Crystal	Theory	Remark	0 K thermochemical threshold energy [eV]
gas-phase dissociative electron attachment e⁻ + Al(SiMe3)Cl2 → Al(SiMe3)Cl⁻ + Cl	CCSD(T)//ωB97X-D3(BJ)	not checked against measurements	3.41